Computed values

When Cd₈Sb₂Te₅ (C2/c) is calculated with r²SCAN+rVV10, the volume is 33.1 Å3/atom.
We ran r²SCAN on NaSrPd₄Si₄ (P4mm) and found that its calculated E_g is 0.00 eV.
When a (001) slab of Ca₃ScAlSiS₈ (P2₁/c) is calculated with r²SCAN, the surface energy γ is 0.57 J/m².
When a (010) slab of nickel bismuthide (NiBi) (Cmcm) is calculated with the study of adsorption in the RPA (on RPBE's orbitals and structures), the ΔE_RPA(top − best non-top site) for CO is -0.68 eV and the E(top) − E(best other site) for H in the RPA is -0.05 eV.
We ran r²SCAN on Hf₂ZrO (Cc) and found that its B_0 is 152 GPa.
We ran r²SCAN on a (110) slab of Y₅GaTe₄ (P1̄) (remark: on (110), N next to Y, H to Ga and Y) and found that its E_a(NH₃* dissociation, r2SCAN) is 1.04 eV, its NH₃ dissociated-state energy with the fragments next to each other (r2SCAN meta-GGA) is -0.98 eV and its TS energy for NH₃ bond scission calculated with the r2SCAN meta-GGA is -0.02 eV.
We ran r²SCAN on the (110) surface of PbSi3C4 (P-43m) and found that its surface energy γ is 1.94 J/m².
When AgBi4S7 (P-3m1) is calculated with r²SCAN+rVV10, the volume is 24.6 Å3/atom.